Mg3Hf2 [R-3m]; r²SCAN; EFG tensor eigenvalue Vzz for Hf: 18.1 ×10²¹ V/m²; asymmetry parameter η of the Hf EFG tensor: 0.00; absolute value of eQV_zz/h at the hafnium nucleus: 1474 MHz; highest nuclear quadrupole resonance frequency of hafnium: 316 MHz